DFT results

formula & space group & system & functional & remark & result \\
\hline
Mg1 Pd1 Rh1 Y1 & F$\bar{4}$3m, no. 216 & on the lattice of MgYPdAu & DFT (PBEsol) & - & mean Fermi speed 4.656 10⁵ m/s \\
Ge1 Zn3 & Pm$\bar{3}$m, no. 221 & - & DFT (PBEsol) & doubtful & mean Fermi speed 12.49 10⁵ m/s \\
Cu1 Ga2 Ru1 & P4/mmm, no. 123 & on the lattice of RuIrGa2 & LDA (VWN) & doubtful & mean Fermi speed 5.244 10⁵ m/s \\
Ga1 Nb1 & Cmcm, no. 63 & -1.5% biaxial strain in the (010) plane & HSEsol & - & mean Fermi speed 5.072 10⁵ m/s; ΔE vs. the undeformed cell 8.219 meV atom⁻¹; mean biaxial stress (tension positive) -5.546 GPa \\